RhSn₄ (P3₁21) by HSE06 hybrid DFT -> atomic volume 23.0 Å^3/atom